Crystal, Case, Method, Remark, Direction-averaged clamped-strain static permittivity, "εzz^S (static, z along the film normal)", Mean optical dielectric constant, Static relative permittivity εr along the long axis a at constant strain, Strain-clamped static dielectric constant εbb, Clamped static relative permittivity along the polar axis c
polar orthorhombic (Pca21) Hf0.5Zr0.5O2 with Ge on 6.25% of the cation sites, "(001) film, 0% epitaxial strain, one Hf15Zr15Ge2O64 SQS supercell", DFT-PBEsol, not checked against measurements, 25.4, 27.4, 5.29, 20.6, 28.1, 27.4